Q: What does HSE06 give for C_i near the nitrided SiO2/4H-SiC(11-20) interface (interface 2, depth 0.9 Å (a-SiO2), coordinated by 1 N at charge +2 and by 1 H, 1 O, 2 Si at charge -2) (remark: one site in one model; the defect moves or rebonds away from this site; this method missed its lab check)?
A: The isotropic C-13 hyperfine coupling of the atom with the most spin (charge state -1) is 72.7 MHz.